DFT results

Crystal  Case  Method  Remark  Isotropic ¹⁴N hyperfine coupling a [MHz]  Axial ¹⁴N hyperfine coupling b (A∥ = a + 2b) [MHz]
AlN  substitutional potassium impurity at the aluminum site, charge -1, spin 1/2, about Cs symmetry, nucleus: N with 4 Al at 1.86 to 1.90 Å, 2.73 Å from the atom with the most spin, mean of 2 alike  r²SCAN on HSE06 geometries  in a test radical the isotropic part was over 25% off the all-electron value  5.36  2.87